Simulation summary

formula & symmetry & theory & remark & largest atomic moment [μB] & magnetisation [T] & size of the spin polarisation at Fermi level [%] & lead of parallel spins over the best other order [meV per magnetic atom] \\
\hline
MnCo5Al4 & P4/mmm & r2SCAN meta-GGA & the magnetic order is undecided & 3.17 & 0.49 & 40 & 0.0 \\
Co13Ga3 & Amm2 & r2SCAN meta-GGA & - & 1.89 & 1.38 & 35 & 71 \\